According to HSE06 + spin-orbit coupling, Ge/Al0.875Ga0.125As0.8125Sb0.1875 on GaAs(110) (remark: this method failed a lab check: barrier for electrons) has a conduction band lineup (Al0.875Ga0.125As0.8125Sb0.1875 measured from Ge) of -0.0554 eV. At the HSE06 + spin-orbit coupling level, the In0.6875Ga0.3125As0.8125P0.1875/In0.4375Al0.5625As0.5P0.5 heterojunction grown on In0.4375Al0.5625As0.5P0.5(001) shows a conduction band lineup (In0.4375Al0.5625As0.5P0.5 measured from In0.6875Ga0.3125As0.8125P0.1875) of 0.713 eV, a valence band lineup (In0.6875Ga0.3125As0.8125P0.1875 measured from In0.4375Al0.5625As0.5P0.5) of 0.562 eV, a calculated band gap of In0.6875Ga0.3125As0.8125P0.1875 of 0.694 eV and a calculated band gap of In0.4375Al0.5625As0.5P0.5 of 1.97 eV. According to HSE06 + spin-orbit coupling, the InAs/AlSb0.625As0.375 heterojunction grown on InP(001) has a conduction band lineup (AlSb0.625As0.375 measured from InAs) of 1.09 eV, a valence band lineup (InAs measured from AlSb0.625As0.375) of 0.00958 eV, a calculated band gap of InAs of 0.319 eV and a calculated band gap of AlSb0.625As0.375 of 1.41 eV. According to HSE06 + spin-orbit coupling, GaAs0.375Sb0.625/In0.25Al0.75As on In0.585Ga0.415As(001) has a conduction band lineup (In0.25Al0.75As measured from GaAs0.375Sb0.625) of 0.276 eV, a valence band lineup (GaAs0.375Sb0.625 measured from In0.25Al0.75As) of 0.809 eV, a calculated band gap of GaAs0.375Sb0.625 of 0.634 eV and a calculated band gap of In0.25Al0.75As of 1.72 eV. At the HSE06 + spin-orbit coupling level, the Cd0.6875Zn0.3125Se/MgTe0.4375Se0.5625 heterojunction grown on Zn0.375Cd0.625Se(001) shows a conduction band lineup (MgTe0.4375Se0.5625 measured from Cd0.6875Zn0.3125Se) of 1.23 eV, a valence band lineup (Cd0.6875Zn0.3125Se measured from MgTe0.4375Se0.5625) of -0.128 eV, a calculated band gap of Cd0.6875Zn0.3125Se of 1.57 eV and a calculated band gap of MgTe0.4375Se0.5625 of 2.67 eV. At the a dielectric-dependent hybrid + spin-orbit coupling level, the Bi0.5La0.5LuO3/KSb0.5Ta0.5O3 heterojunction grown on SrZr0.5Sn0.5O3(001) (remark: this method failed a lab check: barrier for electrons) shows a conduction band lineup (KSb0.5Ta0.5O3 measured from Bi0.5La0.5LuO3) of -0.626 eV. At the HSE06 + spin-orbit coupling level, the Al0.5Ga0.5As0.25Sb0.75/InP heterojunction grown on Al0.5Ga0.5As0.25Sb0.75(001) shows a conduction band lineup (InP measured from Al0.5Ga0.5As0.25Sb0.75) of -0.707 eV, a valence band lineup (Al0.5Ga0.5As0.25Sb0.75 measured from InP) of 0.589 eV, a calculated band gap of Al0.5Ga0.5As0.25Sb0.75 of 1.26 eV and a calculated band gap of InP of 1.14 eV. According to HSE06 + spin-orbit coupling, the GaP0.0625As0.9375/Ga0.875In0.125As heterojunction grown on GaAs(001) has a conduction band lineup (Ga0.875In0.125As measured from GaP0.0625As0.9375) of -0.183 eV, a valence band lineup (GaP0.0625As0.9375 measured from Ga0.875In0.125As) of -0.0819 eV, a calculated band gap of GaP0.0625As0.9375 of 1.35 eV and a calculated band gap of Ga0.875In0.125As of 1.09 eV. At the HSE06 + spin-orbit coupling level, the GaSb0.6875As0.3125/Al0.9375In0.0625As heterojunction grown on In0.25Ga0.75As(001) shows a conduction band lineup (Al0.9375In0.0625As measured from GaSb0.6875As0.3125) of -0.0916 eV, a valence band lineup (GaSb0.6875As0.3125 measured from Al0.9375In0.0625As) of 1.23 eV, a calculated band gap of GaSb0.6875As0.3125 of 0.727 eV and a calculated band gap of Al0.9375In0.0625As of 1.87 eV. According to HSE06 + spin-orbit coupling, the Al0.125Ga0.875As0.5625Sb0.4375/In0.4375Ga0.5625As0.75Sb0.25 heterojunction grown on InP(001) has a conduction band lineup (In0.4375Ga0.5625As0.75Sb0.25 measured from Al0.125Ga0.875As0.5625Sb0.4375) of -0.403 eV, a valence band lineup (Al0.125Ga0.875As0.5625Sb0.4375 measured from In0.4375Ga0.5625As0.75Sb0.25) of -0.00396 eV, a calculated band gap of Al0.125Ga0.875As0.5625Sb0.4375 of 0.843 eV and a calculated band gap of In0.4375Ga0.5625As0.75Sb0.25 of 0.437 eV. According to a dielectric-dependent hybrid + spin-orbit coupling, the BiGaO3/NaSbO3 heterojunction grown on Ba0.5Sr0.5TiO3(001) (remark: this method failed a lab check: barrier for electrons) has a conduction band lineup (NaSbO3 measured from BiGaO3) of -1.66 eV. According to HSE06 + spin-orbit coupling, the Cd0.5625Zn0.4375Se/Zn0.3125Cd0.1875Mg0.5Se heterojunction grown on InP(001) has a conduction band lineup (Zn0.3125Cd0.1875Mg0.5Se measured from Cd0.5625Zn0.4375Se) of 0.561 eV, a valence band lineup (Cd0.5625Zn0.4375Se measured from Zn0.3125Cd0.1875Mg0.5Se) of 0.379 eV, a calculated band gap of Cd0.5625Zn0.4375Se of 1.68 eV and a calculated band gap of Zn0.3125Cd0.1875Mg0.5Se of 2.62 eV.